{"compound": "3C-SiC", "space_group": "F-43m", "system": "Mn_Si, 3C polytype, charge +1, spin 1, about Td symmetry, nucleus: C with 4 Si at 1.88 to 1.89 Å, 3.62 Å from the atom with the most spin, mean of 12 alike", "method": "HSE06", "remark": "may be spin-contaminated", "isotropic ¹³C hyperfine coupling a [MHz]": 0.45, "axial ¹³C hyperfine coupling b (A∥ = a + 2b) [MHz]": 0.57, "net spin on the atom (in its Voronoi cell) [electrons]": 0.000}
{"compound": "CuCl2(001)", "system": "reaction Cu* + Cl* + Htfac(g) → Cu(tfac)* + HCl(g) (tfac = trifluoroacetylacetonate) at a top Cu atom (originally bonded to 4 Cl), 1.67 nm^2 surface supercell", "method": "r²SCAN+rVV10", "remark": "not checked against measurements; a lower magnetic state may exist", "reaction energy of the ligand's uptake [eV]": 1.26}
{"compound": "InGaZnO4 in the amorphous phase", "system": "O atom (bonded to 2 In and 2 Zn; 3.99 Å from the defect) at an O vacancy with one H 2.6 Å away (charge -1; as H on metal; the missing O was bonded to 1 In, 1 Ga and 1 Zn; the metals nearest to the vacant site are In at 1.5 Å, Ga at 1.6 Å, Ga at 2.6 Å, Ga at 3.5 Å and Ga at 3.6 Å)", "method": "r2SCAN", "remark": "not checked against measurements; a learned potential made the glass; the structure isn't a minimum in HSE06; metals trap two of the electrons, and in HSE06 such forms are almost never as stable as charge +1; without the cell's charged background, about 0.2 eV higher per unit of positive charge; with the core hole its sign may differ", "initial-state O 1s binding-energy shift (relative to its element's mean in the defect-free film) [eV]": 0.11, "initial-state O 1s binding-energy shift (relative to the same atom without the defect) [eV]": -0.39}
{"compound": "HfO2", "space_group": "Pca21", "system": "interstitial O next to interstitial O, charge -1, spin 1/2, about C1 symmetry, nucleus: O with 3 Hf at 2.04 to 2.17 Å, 2.51 Å from the atom with the most spin", "method": "HSE06", "remark": "this charge is never the stable one; the electron may be partly the host's own", "net p spin on the atom (in its PAW sphere) [electrons]": 0.027}